Calculated properties

C24H32N2NiO10 (P-1, No. 2)
functional: r2SCAN+rVV10
formation enthalpy: -0.41 eV atom⁻¹

GdNiSi2 (Cmcm)
functional: r2SCAN
formation enthalpy: -0.85 eV atom⁻¹

LaAlGe (lanthanum aluminum germanide) (P6_3/mmc, No. 194)
functional: r2SCAN
formation enthalpy: -0.77 eV atom⁻¹

Na2CdPaSe4 (sodium cadmium protactinium selenide) (P2/m, No. 10)
functional: r2SCAN+rVV10
formation enthalpy: -1.33 eV atom⁻¹

Ca-Ni-In compound CaNi2In3 (Cmcm, No. 63)
functional: r2SCAN
formation enthalpy: -0.29 eV atom⁻¹

Y-Ni-Zn-Ga compound YNiZnGa2 (I-4m2, No. 119)
functional: r2SCAN
formation enthalpy: -0.53 eV atom⁻¹

Cr-Rh compound CrRh4 (I4/mmm, No. 139)
functional: r2SCAN
formation enthalpy: -0.08 eV atom⁻¹

K2BaSiTe4 (I-42m, No. 121)
functional: r2SCAN+rVV10
formation enthalpy: -1.10 eV atom⁻¹

CoPtP (P4/nmm)
functional: r2SCAN
formation enthalpy: -0.42 eV atom⁻¹

La(SeO3)2 (C2/c, No. 15)
functional: r2SCAN
formation enthalpy: -1.62 eV atom⁻¹

PbCd2HfO6 (R3)
functional: r2SCAN
formation enthalpy: -1.93 eV atom⁻¹

La-Ag-Au-Ga compound La4Ag2AuGa (R-3m, No. 166)
functional: r2SCAN
formation enthalpy: -0.51 eV atom⁻¹

Li2Ag3OsO6 (lithium silver osmium oxide) (C2/m, No. 12)
functional: r2SCAN
formation enthalpy: -1.06 eV atom⁻¹

K2Li2CeS4 (potassium lithium cerium sulfide) (C2/m, No. 12)
functional: r2SCAN
formation enthalpy: -1.73 eV atom⁻¹

Rh6In2C (P4/mmm)
functional: r2SCAN
formation enthalpy: -0.20 eV atom⁻¹

Zr-Ti-Ni compound ZrTiNi (Pnma, No. 62)
functional: r2SCAN
formation enthalpy: -0.31 eV atom⁻¹

Cs3Er3US8 (cesium erbium uranium sulfide) (R-3m, No. 166)
functional: r2SCAN+rVV10
formation enthalpy: -2.10 eV atom⁻¹

Ca-Mg-In compound Ca3Mg2In4 (C2/m, No. 12)
functional: r2SCAN
formation enthalpy: -0.46 eV atom⁻¹

Zr5O2N (C2/c, No. 15)
functional: r2SCAN
formation enthalpy: -1.94 eV atom⁻¹

AgH3F6 (P-1, No. 2)
functional: r2SCAN+rVV10
formation enthalpy: -1.45 eV atom⁻¹

WO(P2O7) (Pnma, No. 62)
functional: r2SCAN+rVV10
formation enthalpy: -2.28 eV atom⁻¹

Li2CaNpCl8 (lithium calcium neptunium chloride) (P-1, No. 2)
functional: r2SCAN+U
formation enthalpy: -2.21 eV atom⁻¹

Cs8Au5I (I-4)
functional: r2SCAN
formation enthalpy: -0.50 eV atom⁻¹

CsCaTbBr6 (cesium calcium terbium bromide) (P-31c, No. 163)
functional: r2SCAN+rVV10
formation enthalpy: -2.18 eV atom⁻¹